Computed values

- bare (110) face of RuAl, Cl atom (bonded to Al and 2 Ru of the surface; one of 2 alike) of reacted WCl6 (split into Cl4W (on Al and Ru) and 2 × Cl (on Al and Ru)), areal coverage of 1.00 per square nanometer: r²SCAN ΔSCF on r²SCAN+rVV10 geometries (remark: not checked against measurements; other products may be lower) Cl 2p3/2 CLS vs. W-bonded Cl in gas-phase WCl₆ (WF of the adsorbate-free surface added) -2.17 eV, Cl 2p3/2 BE shift, initial-state part (adsorbate-free surface WF added, reference: Cl bonded to W in gas-phase WCl₆) 0.04 eV, final-state relaxation contribution to the Cl 2p3/2 chemical shift from chlorine bonded to tungsten in the free WCl₆ molecule, vacuum-referenced by adding the adsorbate-free surface's work function -2.21 eV
- TiAl [P4/mmm], C migration by the interstitial mechanism, at the highest saddle for diffusion within the (001) plane, C next to 2 Al and 2 Ti: r2SCAN meta-GGA (remark: run without spin, though r2SCAN would give the crystal moments; rough, from a coarse k-mesh) relaxation volume 7.5 Å^3
- [Pt(C₂H₇NO)(H₂O)₂]²⁺(aq), square planar, singlet, ligand bound by 1 alcohol OH and 1 amine N, protonated at coordinated alcohol O; ligand, in any protonation state: ethanolamine: ωB97M-V/SMD//B3LYP-D4 with no outer waters HOMO energy level (E_HOMO) -10.088 eV, orbital energy of the possibly diffuse LUMO 0.316 eV, implicit solvation energy -888.5 kJ/mol, electric dipole moment μ (centre-of-mass origin) 3.61 D
- TiCl₄_ads → TiCl₃_ads + Cl_ads on silicon-terminated TiSi₂(111) with the C54 structure: harmonic transition-state theory on RPBE//rev-vdW-DF2 (remark: the reactant is unbound in this method, so this means little) lg(k_fwd/s⁻¹) at 200 °C 13.0, lg(k_fwd/s⁻¹) at 300 °C 13.1, lg(k_fwd/s⁻¹) at 400 °C 13.1
- Mo [#229], vacancy-trapped sulfur, sulfur uptake from gaseous S₂ at a site bordered by 13 Mo, counting the cost of creating the vacancy: PBEsol on rescaled r²SCAN geometries (remark: not checked against measurements) solution energy without ZPE correction 0.03 eV, solution energy E_sol with r²SCAN ZPE 0.04 eV
- amorphous HfO₂ bearing 6.7 OH per nm², with adsorbed AlCl₃, coverage 0.84 × 10¹⁴ cm⁻², molecular state: r²SCAN+rVV10 (remark: not checked against measurements; one small patch, and a learned potential made the glass; a bond of the surface opens) adsorption energy referenced to half a gas-phase Al₂Cl₆ molecule -2.23 eV
- 4H-CSi, substitutional potassium on the silicon site (K_Si), Wyckoff 2a site, 4-fold coordinated by C, mean neighbour distance 1.88 Å: G0W0 from r²SCAN + r²SCAN relaxation energies (remark: an unsure finite-size correction; the host's gap may be too narrow; not converged with the cell's size; not checked against measurements) (-2/-3) CTL above the VBM 2.67 eV
- F-43m SiGe containing 3.7×10²⁰ cm⁻³ of Sb_Si defects (1.56% of Si sites), ordered alloy, neutral dopants in a periodic supercell, undoped r2SCAN lattice parameters, without SOC: TASK on r²SCAN geometries (remark: not checked against measurements) free-electron-to-donor ratio n/ND 1
- amorphous Ta₂O₅ film surface with an areal OH density of 4.7/nm², reaction O-H* + MoO2Cl2 → O-MoO2Cl* + HCl at a full inhibitor layer of trimethoxy(propyl)silane (bound by Si(nPr)(OMe)3 + H* → SiC5H13O2* + CH4O; 1.6 per nm²), less one molecule per cell,, in-plane cell area 1.27 nm²: r²SCAN+rVV10 (remark: an unconfirmed saddle; one patch of a glass that a learned potential made; the slab has a lower form) H–Cl distance between the reacting atoms in the transition state 1.30 Å, Mo–O distance between the reacting atoms in the transition state 1.93 Å, O–H distance between the reacting atoms in the transition state 2.80 Å, Mo–Cl distance between the reacting atoms in the transition state 3.95 Å
- alpha-Al₂O₃ (0001) after chlorination, with 5.1 singly coordinated Cl and 5.1 bridging OH per nm², etch step *AlCl + HCl(g) → *AlCl-Cl + H (on 1 Cl) (HCl splitting its H-Cl bond), A_cell = 1.37 nm²: r²SCAN+rVV10 (remark: other bonds change too; the product isn't quite the equation's) ΔZPE of reaction, from isolated reactants to product 0.05 eV
- the reaction Ru(Me-amd)* → Ru* + Me-amd* on Ru(10-11), Me-amd: N,N'-dimethylacetamidinate: rev-vdW-DF2 (remark: this method puts whole depositions too far uphill) ΔEr (each adsorbed species calculated separately) -0.34 eV
- an antiparallel bilayer of ZrS2 on H-MoTe2 midway between AbA BaC and AbA CbA stacking, sites lettered from the bottom, anions in capitals, strained to a common lattice: HSE06-D3(BJ) on r²SCAN+rVV10 geometries (remark: not checked against measurements) electrostatic potential jump from the vacuum below to the vacuum above -136.0 mV
- amorphous indium gallium zinc oxide with an atomic ratio of In:Ga:Zn = 1:3:2, Ga atom (bonded to 4 O; 3.64 Å from the defect) at interstitial H (charge -1; as H on metal; nearest metals Zn at 1.8 Å, In at 1.8 Å, Ga at 2.6 Å, Zn at 2.9 Å and Zn at 3.0 Å): r2SCAN meta-GGA (remark: such values missed their lab check; a learned potential made the glass; usually not the lowest form at this charge) NQCC C_Q for Ga-71 15.4 MHz, EFG asymmetry parameter η 0.66
- melt-quenched amorphous InGaZnO₄ (quench rate 270 K/ps), O atom (bonded to 2 In and 1 Zn; 3.49 Å from the defect) at interstitial H (charge -1; as a hydroxyl; nearest metals In at 2.7 Å, In at 2.8 Å, Ga at 3.2 Å, In at 3.5 Å and Zn at 3.5 Å): r2SCAN meta-GGA (remark: such values missed their lab check; a learned potential made the glass; it may ionize in a larger cell; metals trap two of the electrons, and in HSE06 such forms are almost never as stable as charge +1) NQCC C_Q for ¹⁷O -5.20 MHz, EFG asymmetry parameter η 0.65
- Ag substituted at the Ru position in non-crystalline Ru₈₀P₂₀, mean value over the sites sampled: RPBE on r²SCAN geometries (remark: not checked against measurements; a learned potential made the glass) E_f of the substitutional defect relative to bulk Ag and bulk Ru 1.21 eV
- rutile (O₂Ti), substitutional gallium on the titanium site (Ga_Ti), charge 0, spin 1/2, about C1 symmetry, nucleus: O with 1 Ga at 2.04 Å and 2 Ti at 2.14 Å, with the most spin: r²SCAN on HSE06 geometries ¹⁷O quadrupolar coupling constant CQ -12.0 MHz, Voronoi spin population of the atom 0.790 electrons
- bare CoSi2(111), ending in a Si-Co-Si trilayer, C atom (in CH3AlCl; bonded to 3 H and Al) of reacted AlMe2Cl (split into CH3AlCl (on Co and Si) and CH3 (on Si)), coverage 0.91 per nm²: r²SCAN ΔSCF on r²SCAN+rVV10 geometries (remark: its lab check passed, but had no case like this; other products may be lower) binding energy of the C 1s photoemission line (zero at the Fermi level, calibrated using one measured line) 283.32 eV
- β-Ga2O3 [C2/m], C on O's site, charge +4, on the O site with 3 Ga at 1.84 to 1.94 Å, atom: C with 3 O at 1.28 to 1.30 Å, part of the defect: r²SCAN ΔSCF (remark: such values missed their lab check) C 1s BE shift due to initial-state effects, relative to the C_i defect at q = +4 -0.34 eV
- isolated system of one neutral aluminum atom and one neutral tin atom, lowest state found, referenced to the free atoms: scalar-relativistic CCSD(T) (remark: not checked against measurements) interatomic potential at 2 Å 0.576 eV, interatomic potential at 2.2 Å -1.049 eV, interatomic potential at 2.4 Å -1.839 eV
- surface reaction HCHO_ads → HCO_ads + H_ads on Al₃Sc(111), Al/Sc termination: rev-vdW-DF2 C–H distance in the transition state, breaking bond 1.72 Å, transition-state imaginary-mode wavenumber with immobile slab atoms, sign dropped 810 cm⁻¹, transition-state net Bader charge of the adsorbate -1.97 e, ZPE(TS) − ZPE(reactant state) -0.16 eV
- LiO₃Ta [#161], LiNbO₃-type crystal, [-1100] shear loading on (0001), cell otherwise free to relax: r2SCAN meta-GGA (remark: not checked against measurements; approximate; only a few wavevectors were tested) elastic-instability-limited theoretical strength (true stress) 13.3 GPa, shear strain (engineering) at the first loss of stability 16.1 %
- reaction AlH(Me-amd)* → Al(Me-amd)* + H* on Al/Rh-terminated RhAl(110), Me-amd: N,N'-dimethylacetamidinate: optB88-vdW//rev-vdW-DF2 (remark: the same calculation in rev-vdW-DF2 missed its lab check) activation energy from the adsorbed reactant 0.07 eV
- AlLuNi [#189], cell and coordinates from the r²SCAN meta-GGA: LAK + Boltzmann transport with a constant mean free path (remark: not checked against measurements) [ρ(B) − ρ(0)]/ρ(0) (orbital, B ⊥ J, mean of three axes, Bλ = 100 T nm) 2.5 %, [ρ(B) − ρ(0)]/ρ(0) (orbital, B ⊥ J, mean of three axes, Bλ = 1000 T nm) 56 %, longitudinal orbital MR (three-axis average, field × mean free path = 100 T nm) 1.3 %, longitudinal orbital MR (three-axis average, field × mean free path = 1000 T nm) 26 %
- wurtzite-structure AlN containing 25 at.% magnesium and 25 at.% tin relative to total cations, unstressed, disorder represented by a single Al₂₄Mg₁₂Sn₁₂N₄₈ quasirandom cell: r²SCAN+rVV10 (remark: the same calculation in HSE06 missed its lab check) calculated band-gap energy (counting any defect levels) 1.30 eV